Computed values

When a surface Al atom (bonded to 3 O, and to O of the adsorbate; 0.3 Å above the adsorbate-free surface's top heavy atom) beside intact adsorbed iPrOH on bare, unpassivated (0001) surface of the α polymorph of Al2O3 (areal coverage of 0.73 per square nanometer) is calculated with r²SCAN on r²SCAN+rVV10 geometries, the Bader charge of Al (ground state) is 2.48 e and the Bader charge of Al (with the core hole, counting its charge) is 2.98 e.
When a surface Al atom (bonded to 4 N, and to Ga of the adsorbate; 1.0 Å below the adsorbate-free surface's top heavy atom) beside reacted GaMe3 (split into CH3Ga (on Al and N) and 2 × CH3 (on Al)) on clean AlN(10-10) surface (areal coverage of 1.08 per square nanometer) is calculated with r²SCAN on r²SCAN+rVV10 geometries (remark: other products may be lower), the Bader charge of Al (ground state) is 2.40 e and the Bader charge of Al (with the core hole, counting its charge) is 2.70 e.